| Formula | Symmetry | Case | Functional | Remark | Result |
|---|---|---|---|---|---|
| ErBiO3 | No. 161 | - | DFT (r2SCAN) | - | atomic volume 15.5 Å³ per atom |
| Bi3SbO7 | No. 2 | - | DFT (r2SCAN) | - | modulus of elasticity in shear 45 GPa; Young's modulus E 115 GPa |
| ZnAlAsS | Pmn21 | - | r2SCAN+rVV10 | - | minimum interband spacing to the next-higher band over near-edge electron states 0.00 eV; electron effective mass in the lightest direction 0.27 mₑ; electron effective mass in the heaviest direction 0.50 mₑ; energy separation between the CBM and the opposite-spin conduction band edge 0.00 eV; interband spacing to the next-higher band at the electron band edge 0.02 eV; smallest separation ΔE_min to the next band for near-edge hole states 0.34 eV |
| Pb8In15GaO40 | No. 8 | - | hybrid DFT (HSE06) | - | calculated band gap with SOC 1.61 eV |
| RbCuMnTe2 | I-4m2 | - | r2SCAN+rVV10 | - | heat of formation -0.73 eV per atom |
| GdZn | Pm-3m | (110) surface | RPBE | - | C adsorption energy (RPBE) 1.88 eV |
| CeSiO | Cmcm | (130) surface | DFT (r2SCAN) | - | surface energy γ 0.62 J/m2 |
| Zr3SnO8 | No. 215 | interstitial Co atom (Co_i) | the study of a defect (r2SCAN, against HSE06's band edges) | - | defect formation energy (DFE) with EF at the center of the band gap, under defect-favoring growth conditions 2.39 eV; formation energy of the interstitial with the Fermi level at midgap, referenced to the pure element 2.39 eV |
| MnSc8Al7F48 | No. 2 | - | DFT (r2SCAN) | - | atomic volume 13.2 Å³ per atom |
| Cd2SeO5 | No. 15 | - | DFT (r2SCAN) | - | atomic volume 11.7 Å³ per atom |
| Dy3SnSe2 | No. 71 | - | r2SCAN+rVV10 | - | heat of formation -1.71 eV per atom |
| MgZn3Se4 | No. 121 | Na incorporated on the Mg sublattice (Na_Mg) | the study of a defect (r2SCAN, against HSE06's band edges, with one trapped carrier's self-interaction removed) | - | defect formation energy (DFE) with EF at the center of the band gap, under defect-favoring growth conditions 0.45 eV |
| Zn2TiO4 | Imma | interstitial Cl | r2SCAN, against HSE06's band edges | - | donor ionisation energy (EC − ED) 1.45 eV; EA − EV 1.71 eV; depth of the defect's deepest level from the nearer band edge 1.45 eV |
| MgTa2O6 | P321 | - | DFT (r2SCAN) | - | density ρ 8.09 g cm⁻³; energy relative to competing phases 20 meV atom⁻¹; energy of cohesion 6.97 eV per atom |
| CdIn2GeN4 | No. 31 | - | hybrid DFT (HSE06) | - | calculated band-gap energy 1.40 eV |
| Ca2GaSbN4 | No. 31 | - | a calculation of effective masses (r2SCAN on HSE06's structure, without spin-orbit coupling) | - | energy separation between the CBM and the opposite-spin conduction band edge 0.00 eV; interband spacing to the next-higher band at the electron band edge 2.07 eV; smallest separation ΔE_min to the next band for near-edge hole states 0.00 eV; smallest principal effective mass of holes 1.36 mₑ; hole effective mass in the heaviest direction 16.11 mₑ; magnitude of the exchange splitting of the valence band edge 0.00 eV |
| Ba2Ag4Cd5 (001) surface | No. 69 | - | RPA, on RPBE's structures | relaxed again to a volume 9% larger than its try's | RPA adsorption energy of CO -0.17 eV |
| CuHg2BS4 | No. 121 | - | the study of doping limits (r2SCAN+rVV10, against HSE06's band edges) | - | p-type Fermi-level pinning energy above the valence-band maximum 0.46 eV; depth of the n-type pinning level below the bottom of the conduction band 0.60 eV |
| KGd2CuSe4 | No. 63 | neutral vacancy on the Se sublattice (V_Se), at the Se-rich extreme | r2SCAN+rVV10 | - | formation enthalpy 3.79 eV |
| Rb3OCl | Pnma | - | r2SCAN+rVV10 | - | density ρ 3.37 g cm⁻³; energy relative to competing phases 32 meV atom⁻¹; energy of cohesion 2.89 eV per atom |
| Hg5SeS4 | No. 160 | - | r2SCAN+rVV10 | - | modulus of elasticity in shear 13 GPa; Young's modulus E 36 GPa |
| AgHg2InS4 | No. 121 | - | DFT (r2SCAN) | - | calculated band-gap energy 0.25 eV |
| LiHf2Re (111) surface | No. 225 | - | the study of adsorption in BEEF-vdW (on RPBE's structures) | - | σ_BEEF-vdW(ΔE_ads(H)) 0.14 eV |
| ZrSbSe | C2/m | - | HSE06 with spin-orbit coupling | - | calculated band-gap energy 0.00 eV |